{"compound": "CrO3", "space_group": "Ama2", "method": "PBE+D3(BJ)", "lattice constant a [Å]": 5.749, "lattice constant b [Å]": 8.478, "lattice constant c [Å]": 4.783, "density [g/cm³]": 2.849, "mean distance to the nearest neighbour [Å]": 1.626, "experiment": "a = 5.74 Å (oC16, on the paper's own axes), density = 2.74 g/cm³"}
{"compound": "SnGe2Si3N8", "space_group": "Pm", "method": "PBEsol", "lattice constant a [Å]": 7.853, "lattice constant b [Å]": 3.044, "lattice constant c [Å]": 8.007, "density [g/cm³]": 4.577, "mean distance to the nearest neighbour [Å]": 1.776, "β of the conventional cell [°]": 119.3}
{"compound": "ZrMoO6", "space_group": "Pmm2", "system": "-1% biaxial strain in the (100) plane", "method": "PBEsol", "lattice constant a [Å]": 3.870, "lattice constant b [Å]": 7.691, "lattice constant c [Å]": 4.081, "density [g/cm³]": 3.871, "mean distance to the nearest neighbour [Å]": 1.888, "shortest distance from Mo to its first shell of neighbours [Å]": 1.728}
{"compound": "Lu4PdGe8", "space_group": "Pmm2", "system": "at 5 GPa", "method": "PBEsol", "lattice constant a [Å]": 3.838, "lattice constant b [Å]": 3.906, "lattice constant c [Å]": 15.70, "density [g/cm³]": 9.790, "mean distance to the nearest neighbour [Å]": 2.635, "shortest distance from Pd to its first shell of neighbours [Å]": 2.375}
{"compound": "KScTi2O6", "space_group": "I-42m", "method": "PBEsol", "lattice constant a [Å]": 5.286, "lattice constant c [Å]": 7.800, "density [g/cm³]": 4.202, "mean distance to the nearest neighbour [Å]": 2.040}
{"compound": "TiMoSe2Te2", "space_group": "Pm", "system": "external pressure of 1 GPa", "method": "PBE+D3(BJ)", "lattice constant a [Å]": 5.957, "lattice constant b [Å]": 3.438, "lattice constant c [Å]": 13.00, "density [g/cm³]": 7.025, "mean distance to the nearest neighbour [Å]": 2.592, "shortest distance from Te to its first shell of neighbours [Å]": 2.722}
{"compound": "TiSiC2", "space_group": "R3m", "system": "biaxially strained by +1% in the (0001) plane", "method": "PBEsol", "lattice constant a [Å]": 3.201, "lattice constant c [Å]": 15.90, "density [g/cm³]": 3.529, "mean distance to the nearest neighbour [Å]": 1.934, "shortest distance from Ti to its first shell of neighbours [Å]": 2.000, "longest distance from Ti to its first shell of neighbours [Å]": 2.064}
{"compound": "CaSrTi2O6", "space_group": "P4mm", "system": "+1.5% biaxial strain in the (001) plane", "method": "PBE", "lattice constant a [Å]": 3.951, "lattice constant c [Å]": 7.871, "density [g/cm³]": 4.317, "mean distance to the nearest neighbour [Å]": 2.056, "shortest distance from Sr to its first shell of neighbours [Å]": 2.679, "longest distance from Sr to its first shell of neighbours [Å]": 2.963}
{"compound": "CuPt-ordered GaAlAs2", "system": "uniaxial strain ε = +1.5% along [0001]", "method": "PBE", "lattice constant a [Å]": 4.057, "lattice constant c [Å]": 20.21, "density [g/cm³]": 4.263, "mean distance to the nearest neighbour [Å]": 2.493, "shortest distance from As to its first shell of neighbours [Å]": 2.488, "longest distance from As to its first shell of neighbours [Å]": 2.521}
{"compound": "Ni6GeSi", "space_group": "P4/mmm", "method": "PBEsol", "lattice constant a [Å]": 3.494, "lattice constant c [Å]": 6.989, "density [g/cm³]": 8.815, "mean distance to the nearest neighbour [Å]": 2.447, "shortest distance from Ge to its first shell of neighbours [Å]": 2.471, "longest distance from Ge to its first shell of neighbours [Å]": 2.502}
{"compound": "SrEu2C18", "space_group": "P4/mmm", "method": "PBE+U", "lattice constant a [Å]": 4.520, "lattice constant c [Å]": 13.24}
{"compound": "PtNiGeSi", "space_group": "Pm", "system": "-1% biaxial strain in the (010) plane", "method": "PBE", "lattice constant a [Å]": 5.419, "lattice constant b [Å]": 3.598, "lattice constant c [Å]": 5.938, "density [g/cm³]": 10.17, "mean distance to the nearest neighbour [Å]": 2.378, "shortest distance from Pt to its first shell of neighbours [Å]": 2.432}